Calculated properties

Hf2WIrO8 (space group Cmm2), neutral Hf vacancy (site 2 of 2), 24-atom cell by optPBE-vdW -> density of states within about 0.4 eV of the Fermi level 0.425 states/eV per atom
Ag₂CdSnS₃Se (space group Cm) by LDA -> reflectance at 589 nm 24.84 %, refractive index at 589 nm 2.748, extinction coefficient at 589 nm 0.759, refractive index at 193 nm 2.178, extinction coefficient at 193 nm 1.855
Li₂PdBr₆ (space group P-31m), 2D form, 3 monolayers by HSEsol -> theoretical band gap 2.19 eV
Fe₂NiPt (space group P4/mmm) by GGA-PBEsol -> volume 12.1 Å³/atom
CaY4Pt5, (101) film, about 10 Å thick ({510} on the underlying cubic axes) by N12 -> work function 3.37 eV
LaAlGeO₅ (space group C2/c), point defect V(O) (q = 0) (next to 2 Al), 32-atom cell, chemical potentials of the pure elements by GGA-PBEsol -> defect formation energy 6.47 eV
MnPdTe4 (space group C2/m), (010) surface, 8.0 Å film by r²SCAN -> work function 4.57 eV
ZrS2Br2, sheet by r²SCAN -> ionization energy 6.44 eV
AgAl7 (space group Fm-3m), Sn substituting for Al (next to 2 Ag and 10 Al), 1 in 28 by GGA-PBEsol -> substitution energy 0.53 eV
InAl₂P₂Sb (space group Imm2), (010) surface, film thickness 12.4 Å by r²SCAN -> surface energy 0.72 J/m2
Cr2B (space group I4/mcm), Br substituting for B, 1 in 8 by r²SCAN -> substitution energy 6.33 eV
Fe₄PdPt₄ (space group I4/mmm) by HSE -> net moment 1.77 μB/atom
Pd₃AuP₈ (space group R-3) by rev-vdW-DF2 -> energy of formation -0.31 eV/atom
SrZrPt₂ (space group P4/mmm), (110) surface, film thickness 4.8 Å by rMS-RPBEl -> density of states within about 0.2 eV of the Fermi level 0.679 states/eV per atom
YbB₆ (space group Pm-3m) by PET-OMat-S (machine-learned potential) -> energy of formation -0.33 eV/atom
BaLaTe₂ (space group R3m), point defect V(Ba) (q = 0), 28-atom cell, chemical potentials of the pure elements by r²SCAN -> defect formation energy 1.67 eV
RbMgCrF₆ (space group P312) by r²SCAN -> largest spin moment on one atom 2.556 μB
Zr₂Rh₂In (space group P4/mbm) by HSE -> density of states within about 0.4 eV of the Fermi level 0.509 states/eV per atom
Hg₇Se₂Te₅ (space group Cm), point defect V(Se) (q = 0) (site 1 of 2), 42-atom cell, chemical potentials of the pure elements by r²SCAN -> defect formation energy 1.30 eV
HfZrTiTe6 (space group P3m1), Ta substituting for Hf, 1 in 4 by rev-vdW-DF2 -> density of states within about 0.4 eV of the Fermi level 0.428 states/eV per atom
SnS (space group Cmc2₁), 2D form, 5 monolayers by OFR2 -> electron affinity 3.41 eV; vs lab value: SnS (Pnma): electron affinity 3.65 eV (single crystal, 300 K, XPS and IPES)
CoPt₇Ni₆ (space group C2/m), point defect Cu(Pt) (site 1 of 4), 1 of 21 replaced by r²SCAN -> substitution energy 0.28 eV
NbMo (space group P4/nmm), (100) surface, film thickness 6.8 Å by HSEsol (remark: doubtful: it includes the strain energy of another functional's geometry) -> surface energy 3.14 J/m2
Ni₃Au₂Zn₃ (space group P-4m2), point defect Li(Au) (next to 4 Ni and 8 Zn), 25% Li doping by GGA-PBEsol (remark: doubtful: the k-mesh, or the interpolation on it, may be too coarse) -> density of states within about 0.4 eV of the Fermi level 0.521 states/eV per atom
ScPtGa (space group P-62m), point defect W(Sc), 11.1% W doping by MS0 -> density of states within about 0.4 eV of the Fermi level 0.509 states/eV per atom
MgSn₃ (space group I4/mmm), point defect V(Mg) (q = 0), 32 atoms per supercell by GGA-PBEsol -> density of states within about 0.4 eV of the Fermi level 0.517 states/eV per atom
Ca3Zn (space group Cmcm) by HSE -> density of states within about 0.4 eV of the Fermi level 0.818 states/eV per atom
CsHgAlF₆ (space group P312) by GGA-PBEsol -> theoretical widest gap near the Fermi level 3.279 eV, theoretical gap between filled and empty levels 3.279 eV
Ag₂TcI₆ (space group R-3), point defect Liᵢ (q = 0), 36 atoms per supercell by SG4 -> density of states within about 0.4 eV of the Fermi level 0.790 states/eV per atom
Na₂LiMoO₃F₃ (space group R3) by GGA-PBEsol -> elastic constant C44 25.17 GPa, Poisson's ratio (Hill average) 0.289, longitudinal speed of sound in a polycrystal 4.993 km/s, transverse speed of sound in a polycrystal 2.720 km/s, elastic Debye temperature 390.3 K
HgZn₄Se₂Te₃ (space group R3m), (11-20) surface, film thickness 6.3 Å by HISS -> electron affinity 3.46 eV
V2Ru5Ir (space group Amm2) by HSE -> density of states within about 0.4 eV of the Fermi level 0.892 states/eV per atom